Computed values

When an O atom (bonded to 2 In and 2 Ga at 1.87 to 2.28 Å) in amorphous InGaZnO₄ quenched at 270 K/ps (melt-quench model no. 7, without defects) is calculated with r2SCAN with semicore states (remark: such values missed their lab check; a learned potential made the glass), the ¹⁷O quadrupolar coupling constant C_Q is 3.16 MHz.